[r²SCAN+rVV10] LiAsF6 (R-3, no. 148) (remark: or more): smallest splitting between the lowest and next conduction bands near the conduction band minimum = 5.00 eV, CB to CB+1 separation ΔE at the CBM k-point = 5.00 eV
[r²SCAN+U+rVV10] β-BiFeO3: smallest splitting between the lowest and next conduction bands near the conduction band minimum = 0.01 eV, m*_e along the lightest axis = 1.83 mₑ, electron effective mass in the heaviest direction = 2.07 mₑ, abs(E_c↑ − E_c↓) = 0.00 eV, CB to CB+1 separation ΔE at the CBM k-point = 0.03 eV, minimum splitting between the top two valence bands near the VBM = 0.00 eV